gallium aluminum phosphide (GaAl3P4) in P-43m, Cu at the Ga position, ordered phase of the alloy by DD-RSH-CAM → shortest Cu–P separation, defect charge 0 2.34 Å, copper displacement from the lattice site in the 0 charge state 0.17 Å, shortest Cu–P separation, defect charge -1 2.38 Å, copper displacement from the lattice site in the -1 charge state 0.00 Å, shortest Cu–P separation, defect charge -2 2.34 Å, copper displacement from the lattice site in the -2 charge state 0.01 Å